hybrid DFT (HSE06) predicts that PbAg3Cl8 (Cm) has a largest sphere-integrated Ag moment magnitude of 0.36 μB and a largest sphere-integrated Cl moment magnitude of 0.29 μB.
hybrid DFT (HSE06) gives Na2VF5 (C2/c) a largest sphere-integrated V moment magnitude of 1.53 μB.
hybrid DFT (HSE06) predicts that UCuK2Cl8 (P2/m) has a largest sphere-integrated U moment magnitude of 1.09 μB.
hybrid DFT (HSE06) predicts that Rb2TeF7 (C2/c) has a largest sphere-integrated Te moment magnitude of 0.16 μB and a largest sphere-integrated F moment magnitude of 0.14 μB.